DFT results

α-cristobalite SiO₂ (101) with silanol number αOH = 4.9 nm⁻² (single silanols), N atom (in a molecule with no bond to the surface; bonded to 2 H and C; accepting an H bond from O, donating an H bond to O) of intact adsorbed BuNH2, coverage = 0.61/nm2 by r²SCAN ΔSCF on r²SCAN+rVV10 geometries (remark: not checked against measurements) => core-level N 1s binding-energy shift (relative to N bonded to 2 H and C in gaseous BuNH2) 0.58 eV, initial-state part of the N 1s shift (relative to N bonded to 2 H and C in gaseous BuNH2) 1.54 eV, final-state (screening) part of the N 1s shift (relative to N bonded to 2 H and C in gaseous BuNH2) -0.96 eV